When a film, in (110) orientation, of BP (thickness ~10 Å, As replacing the outermost P atoms) is calculated with PBEsol, the ionization potential (IP) is 5.20 eV. When Bi replacing W (Bi_W) in a sheet of WSeTe (1 in every 12 substituted) is calculated with HSE06 (remark: doubtful), the ionization potential (IP) is 5.07 eV. We ran r2SCAN+rVV10 on a 2D slab of ordered MoS0.5Se1.5 [C2/m] (1-layer) (remark: doubtful) and found that its ionization potential (IP) is 5.82 eV. We ran PBE+D3(BJ) on a 2D slab of WSSe [P-3m1] (number of layers: 4) and found that its ionization potential (IP) is 4.44 eV. We ran HSE06 on a neutral Pt vacancy defect (Vac_Pt) in a sheet of PtS2 (supercell of 36 atoms) and found that its ionization potential (IP) is 6.04 eV. We ran HSE06@PBE on the (110) surface plane of Na4H3F [P4/mmm] (slab thickness = 12.0 Å) and found that its ionization potential (IP) is 5.10 eV. When a 2D slab of ordered InSe0.5S0.5 [R3m] (number of layers: 3) is calculated with PBE+D3(BJ) (remark: doubtful), the ionization potential (IP) is 5.97 eV. When I replacing Se (I_Se) (site 1 of 3) in a sheet of Sb2Se3 (x_I = 5.56%) is calculated with HSE06 (remark: doubtful), the ionization potential (IP) is 4.97 eV. We ran PBE0@PBE on a 2D slab of Ge2CO2 [I-4m2] (number of layers: 5) and found that its ionization potential (IP) is 8.72 eV. When a 2D slab of ordered W0.5Mo0.5S2 [Pmma] (1-layer) is calculated with LDA, the ionization potential (IP) is 6.07 eV. When the (010) surface plane of ordered PbS0.2Se0.4Te0.4 [R3m] (slab thickness = 6.6 Å) is calculated with PBEsol, the ionization potential (IP) is 4.58 eV. We ran PBEsol on the (11-20) surface of CdZnSeTe [P3m1] (8.5 Å film) and found that its ionization potential (IP) is 5.47 eV.